Computed values

orthorhombic ordered Si$_{0.5}$Ge$_{0.5}$ (space group Pmma), -0.8% uniaxial deformation along [001] by DFT-PBEsol => lattice constant a 3.935 Å, lattice constant b 3.944 Å, lattice constant c 5.507 Å, density 3.913 g/cm³, mean distance to the nearest neighbour 2.385 Å, shortest distance from Ge to its first shell of neighbours 2.404 Å